Computed values

Zn6AlGa3O12 (zinc aluminum gallium oxide) (Pm) | WC (remark: doubtful: it includes the strain energy of another functional's geometry) | mixing energy relative to Zn3Ga2O6 and Zn3Al2O6 in the R3m structure 19.93 meV/atom